Within LDA on r²SCAN+rVV10 geometries, a free-standing (100) film of 6 cation layers cut from monoclinic (P21/c) ZrO2 (with 1 HCl taken up on each face per 28 Å² cell) (remark: not checked against measurements) is found to have a surface formation energy (mean of both faces, relative to the crystal and free HCl at 0 K) of 0.6 J/m2, a formation energy relative to monoclinic P21/c bulk and gas-phase HCl at 0 K of 164.7 meV per cation and an E_ads per HCl on the clean slab (negative if exothermic) of -2.154 eV.